First-principles data

δ′-Ti2N (I41/amd), Al substituting for Ti, 12.5% Al by MS1 => density of states within about 0.4 eV of the Fermi level 0.454 states/eV per atom
Y4SiAsS2 (P2/m), Sn substituting for Si, 1 in 4 by r²SCAN+rVV10 => density of states within about 0.4 eV of the Fermi level 0.223 states/eV per atom
Pd₉ZnBi₂ (P4/mmm, #123) by HSE12 => density of states within about 0.4 eV of the Fermi level 0.249 states/eV per atom
Zr₄TiNbN₆ (P3m1, #156) by DFT-r2SCAN => density of states within about 0.4 eV of the Fermi level 0.373 states/eV per atom
Hf₃Rh₂PdGaAl₂ (Cm, #8), Mn-for-Rh substitution, 1-in-6 replacement by r²SCAN+rVV10 => density of states within about 0.4 eV of the Fermi level 0.464 states/eV per atom
Sr2LaMn2O7 (I4/mmm), neutral O vacancy (site 2 of 3), 48-atom cell by DFT-r2SCAN => density of states within about 0.4 eV of the Fermi level 0.100 states/eV per atom, spin polarisation near the Fermi level 89.39 %, net spin moment of the cell 30 μB, largest spin moment on one atom 3.419 μB
alpha-tin (Fd3̄m, #227), Na substitutional, 1-in-32 replacement by DFT-HSE06 => density of states within about 0.4 eV of the Fermi level 0.194 states/eV per atom
Ca₂SnBi₄ (I4/mmm, #139), neutral Bi vacancy defect, 28-atom simulation cell by DFT-PBEsol => density of states within about 0.4 eV of the Fermi level 0.481 states/eV per atom
Ag₅AuSn₂ (Amm2, #38) by DFT-r2SCAN (remark: doubtful) => density of states within about 0.4 eV of the Fermi level 0.296 states/eV per atom
Zr₂Ti₃V₃N₄ (Pm, #6), C-for-N substitution (next to 2 Ti and 4 V), 1-in-8 replacement by HSE12 => density of states within about 0.4 eV of the Fermi level 0.317 states/eV per atom
antiperovskite Sc₃InN, Sn-for-In substitution, 1-in-7 replacement by DFT-r2SCAN => density of states within about 0.4 eV of the Fermi level 0.477 states/eV per atom
CaCuSb (P6₃/mmc, #194), neutral H interstitial defect, 24-atom simulation cell by mBEEF (remark: doubtful: the average over energy may be far from the value at the Fermi level itself, and can even change the other way) => density of states within about 0.4 eV of the Fermi level 0.165 states/eV per atom